{"formula": "clean Ru(0001)", "case": "Cl atom (bonded to Hf, and to Ru of the surface; one of 3 alike) of intact adsorbed HfCl4, θ = 0.99 nm⁻²", "xc": "r2SCAN ΔSCF on r2SCAN+rVV10 geometries", "remark": "its lab check passed, but had no case like this", "Cl 2p3/2 binding energy (referenced to the Fermi level, calibrated to one measured line) [eV]": 198.57}
{"formula": "VI + I⁻ channel of DEA to gaseous VI2", "xc": "PBE0-D3(BJ)//ωB97X-D3(BJ)", "remark": "not checked against measurements", "thermochemical threshold at 0 K [eV]": 0.31}